First-principles data

DFT (LDA) predicts that polar orthorhombic HfO2 (Pca2₁) with C on 1.56% of anion sites, charge-compensated by vacancies on 1.56% of O sites (stress-free, Hf32CO62 cell) (remark: not checked against measurements) has a Hill bulk modulus of 240 GPa and a Hill shear modulus of 112 GPa. DFT-HSE06 predicts that polar orthorhombic (Pca21) HfO2 with Y on 6.25% of the cation sites and compensating vacancies on 1.56% of the O sites, with the dopants filling adjacent cation planes in turn, normal to the polar phase's b axis (stress-free, Hf30Y2O63 cell) (remark: not checked against measurements) has a Hill bulk modulus of 208 GPa and a Hill shear modulus of 108 GPa. r2SCAN+rVV10 predicts that polar orthorhombic (Pca21) Hf0.5Zr0.5O2 with Mg on 3.12% of the cation sites, compensating vacancies on 1.56% of the O sites and uncompensated vacancies on 1.56% of the O sites (stress-free, one quasi-random Zr16Hf15MgO62 cell) (remark: not checked against measurements) has a Hill bulk modulus of 209 GPa and a Hill shear modulus of 105 GPa. r2SCAN+rVV10 gives tetragonal (P42/nmc) Hf0.5Zr0.5O2 doped with Sr on 3.12% of the cation sites, with compensating vacancies on 1.56% and uncompensated vacancies on 3.12% of the O sites (stress-free, one quasi-random Zr16Hf15SrO61 cell) (remark: not checked against measurements; the tetragonal cell is distorted, and is tetragonal only on average) a Hill bulk modulus of 201 GPa and a Hill shear modulus of 77 GPa. r2SCAN+rVV10 gives cation-codoped polar orthorhombic HfO2 containing Sc (3.12% of cation sites) and P (3.12% of cation sites) (stress-free, one quasi-random Hf30ScPO64 cell) (remark: not checked against measurements) a Hill bulk modulus of 211 GPa and a Hill shear modulus of 108 GPa. r2SCAN+rVV10 gives polar o-ZrO2 co-doped with cation-site Al (3.12%) and anion-site Cl (1.56%) (stress-free, one quasi-random Zr31AlO63Cl cell) (remark: not checked against measurements) a Hill bulk modulus of 198 GPa and a Hill shear modulus of 103 GPa. DFT (LDA) gives Ge-alloyed polar Pca2₁ Hf0.75Zr0.25O2 with Ge on 6.25% of cation sites (stress-free, one quasi-random Hf23Zr7Ge2O64 cell) (remark: not checked against measurements; uncertain, as one strain is very soft) a Hill bulk modulus of 215 GPa and a Hill shear modulus of 106 GPa.